We ran DD-RSH-CAM on Br on O's site in B-Ta2O5 in C2/c (on the 4e site with 2 Ta neighbours at a mean 1.91 Å) and found that its shortest Br–O separation, defect charge +3 is 1.78 Å, its off-center displacement of Br (charge state +3) is 0.90 Å, its shortest Br–Ta separation, defect charge +1 is 2.53 Å, its off-center displacement of Br (charge state +1) is 0.65 Å, its shortest Br–Ta separation, defect charge 0 is 2.49 Å and its off-center displacement of Br (charge state 0) is 0.70 Å.